DFT results

6H-CSi (space group P63mc), started as P63mc (form 2) | GFN1-xTB (tight binding) | energy per atom referenced to form 1 in space group P63mc -1.78 meV atom⁻¹
4H-SZn, started as P63mc (form 2) | rSCAN (remark: doubtful: it includes the strain energy of another functional's geometry) | energy per atom referenced to form 1 in space group P63mc 0.89 meV atom⁻¹